Calculations on WIr₃Si₄ (space group C2/m, No. 12) with r2SCAN yield a theoretical band gap of 0.0 eV. With r2SCAN, with a core hole, we obtain for Nb₆Fe₇Al₁₆ (space group Fm3̄m, No. 225) (element: Al) a mean Al 2p3/2 binding energy with a core hole of 71.87 eV and a range of the Al 2p3/2 binding energies over the sites of 0.68 eV. Calculations on Cu₆ThO₈ (space group Fm3̄m, No. 225) with r2SCAN yield a shear modulus of 41 GPa and a Young's modulus of 111 GPa. Calculations on Li₄MgFe₄Co₂SiAs₅ (space group Cmm2, No. 35) with r2SCAN yield a density of 4.84 g/cm³, a cohesive energy of 3.59 eV/atom and a states at Fermi level of 0.288 per eV per atom. Calculations on TiTcO₄ (space group P2/c, No. 13) with r2SCAN+U yield a theoretical band gap of 1.4 eV. Calculations on Hf2Ti2Pd (space group I4/mmm) (no spin) with r2SCAN yield a density of 10.10 g/cm³, a cohesive energy of 5.50 eV/atom and a states at Fermi level of 0.785 per eV per atom. Calculations on Ti3Nb2Fe3Ru2Sb5 (space group Imm2) with PBEsol yield a volume of 18 Å³/atom. Calculations on La2Ge (space group I4/mmm) with r2SCAN yield a volume of 30 Å³/atom. With r2SCAN+U, we obtain for Cu₂NiWO₅ (space group P1̄, No. 2) a volume of 12 Å³/atom. With r2SCAN, we obtain for Cd3MnFe4Ga4S16 (space group P-42m) (remark: the magnetic order is undecided) a net moment of 0.2 μB/atom. Calculations on Ca₃Co₃Fe₂O₁₂ (space group Ia3̄d, No. 230) with r2SCAN+U yield a density of 4.26 g/cm³ and an energy above competing phases of 32 meV/atom. With r2SCAN, we obtain for LaFe5P3 (space group P4mm) a shear modulus of 49 GPa and a Young's modulus of 127 GPa.